| crystal | space group | case | measured | functional | remark | result |
|---|---|---|---|---|---|---|
| Zn₅CdO₆ | Cm | +0.8% (100) biaxial strain | - | AM05 | - | hole effective mass mh* harmonically averaged over directions 0.388 m_e; energy difference ΔE with respect to the unstrained lattice 0.877 meV per atom; mean in-plane normal stress in the tension-positive convention 1.382 GPa |
| lead zirconate titanate 50/50 | Imm2 | under +1.5% shear between [001] and [010] | - | PBE | - | hole effective mass mh* harmonically averaged over directions 0.535 m_e |
| calcium monoselenide | Fm-3m | using the PbSe cell parameters | - | PBEsol | - | hole effective mass mh* harmonically averaged over directions 0.402 m_e |
| Mg₃Se₂S | Cmc2₁ | - | - | PBE+D3(BJ) | - | hole effective mass mh* harmonically averaged over directions 0.527 m_e |
| ZrAlLuO₅ | Amm2 | P = 6 GPa | - | PBEsol | - | hole effective mass mh* harmonically averaged over directions 1.747 m_e |
| Mo4S3Te5 | Pm | - | - | PBE+D3(BJ) | - | hole effective mass mh* harmonically averaged over directions 2.645 m_e |
| lead(II) metasilicate | Pm-3m | +1.6% (111) biaxial strain | - | PBE+SOC | - | hole effective mass mh* harmonically averaged over directions 0.500 m_e |
| Na3RbF4 | Pm-3m | - | - | PBE | doubtful | hole effective mass mh* harmonically averaged over directions 1.666 m_e |
| Zr₃HfO₈ | I-42m | uniaxially strained by +1.5% along [001], zero transverse strain | - | PBE | doubtful | hole effective mass mh* harmonically averaged over directions 1.323 m_e |
| Sb2Se3 | Pnma | +1.5% uniaxial strain along [010] | - | PBEsol+D3(BJ) | - | hole effective mass mh* harmonically averaged over directions 0.384 m_e |
| aluminium antimonide | F-43m | -3% (001) biaxial strain | unstrained AlSb (F-43m): hole mass 0.4 m_e | r2SCAN+rVV10 | - | hole effective mass mh* harmonically averaged over directions 0.204 m_e; energy difference ΔE with respect to the unstrained lattice 15.39 meV per atom; mean in-plane normal stress in the tension-positive convention -2.903 GPa |
| PbCdTe₂ | P3m1 | - | - | PBEsol | doubtful | hole effective mass mh* harmonically averaged over directions 0.438 m_e |